Crystal & Symmetry & Case & Method & Result \\
\hline
K2 Sc1 Te4 Y1 & P2/m, monoclinic & - & DFT-r2SCAN & length of lattice vector a 7.628 Å; b-axis lattice constant 4.399 Å; length of lattice vector c 8.539 Å \\
rhombohedral perovskite LaCuO3 & - & Hf atom occupying a La lattice site (Hf_{La}), sublattice concentration 1/8 & optB88-vdW & DOS within ~0.4 eV of EF 0.282 states/eV per atom \\
(110)-oriented Cu1 Sc1 Se1 Sr1 Te2 surface & Cmcm, orthorhombic & 7.9 Å thick film & PET-OMat-S (machine-learned potential) & surface energy 0.38 J m⁻² \\
Mo1 Ti4 & I4/m, tetragonal & - & HSEsol & DOS within ~0.2 eV of EF 1.126 states/eV per atom \\